Computed values

Crystal  System  Functional  Shortest W–F bond length (central atom to ligand) [Å]  Maximum centre-to-ligand W–F distance [Å]  W–Cl distance (center to ligand) [Å]  Bond angle ∠(Cl–W–Cl) [°]  θ_min(Cl–W–F) [°]  Widest Cl–W–F angle [°]
gaseous WF3Cl2⁺  singlet, cation of: dichlorotrifluorotungsten  ωB97X-D3(BJ)  1.799  1.816  2.166  113  92  123